Computed values

formula	space group	system	method	remark	surface energy per unit area [J/m²]
Cs2NaScH6	Fm-3m	(1 1 0) surface, 9.4 Å thin film	WC	-	0.33
CaMgAuAl	C2/m	(0 0 1) surface, 15.1 Å thin film	PBEsol	-	1.01
ScMn2Al5	I4/mmm	(100) surface, 9.8 Å film	r²SCAN	-	1.63
Mo2GaC MAX phase	-	(10-10) surface, 5.3 Å thin film	r²SCAN	-	2.46
RhAuCuZn	F-43m	(1 1 0) surface, 10.6 Å thin film	PET-OMAD-S (machine-learned potential)	-	1.48
TaNb2Ge6	C222	(001) surface, 20.2 Å film	r²SCAN	-	1.82
Hg2Zn3Se4Te	R3m	(0 1 0) surface, 4.2 Å thin film	MS-B86bl	doubtful: it includes the strain energy of another functional's geometry	0.07
Cd3Zn2SeTe4	R3m	(11-20) surface, 8.8 Å thin film	r²SCAN	-	0.26
NaMg2AlS4	I-42m	(1 0 0) surface, 9.0 Å thin film	PET-MAD-S 1.6 (machine-learned potential)	-	0.84
CsVMo2O8	P-3m1	(10-10) surface, 4.9 Å film	LDA	doubtful: it includes the strain energy of another functional's geometry	1.53
Au2Ni3Sn2	R-3m	(0001) surface, 13.5 Å thin film	r²SCAN	-	1.18
SrGaSiH	P3m1	(11-20) surface, 8.3 Å thin film	HSE12	doubtful: it includes the strain energy of another functional's geometry	0.89
VMo6	R-3m	(0001) surface, 6.3 Å thin film	SCAN+rVV10	doubtful: it includes the strain energy of another functional's geometry	3.55
trimagnesium dinitride	P6_3/mmc	(10-10) surface, 6.0 Å thin film	PBEsol	-	1.31
Ti3V2N4	C2/m	(110) surface, 11.1 Å film	PBEsol	-	3.48
Sc5Sb4S	I4/mmm	(1 1 0) surface, 8.6 Å thin film	r²SCAN	-	0.52
HgZnSe2	I-42d	(1 1 0) surface, 10.4 Å thin film	MACE-MPA-0 (machine-learned potential)	-	0.21
Tc2P3	C2/m	(1 0 0) surface, 20.4 Å thin film	vdW-DF2	doubtful: it includes the strain energy of another functional's geometry	0.77
BaBi3	Pm-3m	(3 1 1) surface, 4.6 Å thin film	HSE06	doubtful: it includes the strain energy of another functional's geometry	0.35
LaPt2Zn4	P42/mnm	(100) surface, 11.3 Å film	PBEsol	-	1.63
Ti4In	Immm	(0 1 0) surface, 5.8 Å thin film	PET-MAD-S 1.6 (machine-learned potential)	-	1.94
tricopper germanide	P6_3/mmc	(0001) surface, 12.5 Å thin film	r²SCAN	-	1.04
Ag2Zn3Ga2	C2/m	(0 0 1) surface, 19.6 Å thin film	AM05	doubtful: it includes the strain energy of another functional's geometry	0.87
Zr2ZnN	R-3m	(11-20) surface, 4.9 Å thin film	PBEsol	-	1.95